[ωB97M(2) with measured sublimation enthalpies] the reaction Mo((CH3)3CN)2Cl2(g) + 1/2 O2(g) → Mo(s) + 2 CH3C(CH3)NH(g) + 1/2 C2H4(g) + CO(g) + 2 HCl(g) (remark: the same calculation in ωB97M-V missed its lab check): 298 K reaction enthalpy = 1.24 eV
[ωB97M(2) with measured sublimation enthalpies] reaction Ru(dmpd)2(g) + 14 O2(g) → Ru(s) + 14 CO2(g) + 11 H2(g), dmpd: 2,4-dimethylpentadienyl (remark: the same calculation in ωB97M-V missed its lab check): 298 K reaction enthalpy = -57.09 eV
[ωB97M(2) with measured sublimation enthalpies] formation of solid iridium from IrH(PF3)4(g) and 2 O2(g) with release of 4 POF3(g) and 1/2 H2(g) (remark: the same calculation in ωB97M-V missed its lab check): 298 K reaction enthalpy = -8.75 eV
[ωB97M(2) with measured sublimation enthalpies and rev-vdW-DF2's formation energy of the solid] reaction NiCp2(g) + 3 SiH2I2(g) → NiSi2(s) + SiI2(g) + 5 C2H2(g) + 2 H2(g) + 2 HI(g) + 2 I(g) (remark: the same calculation in ωB97M-V missed its lab check): 298 K reaction enthalpy = 14.41 eV
[ωB97M(2) with measured sublimation enthalpies] the reaction 1/2 [RhCl(PF3)2]2(g) + 1/2 SiH4(g) → Rh(s) + 2 PF3(g) + 1/2 SiCl2(g) + H2(g) (remark: the same calculation in ωB97M-V missed its lab check): 298 K reaction enthalpy = 1.06 eV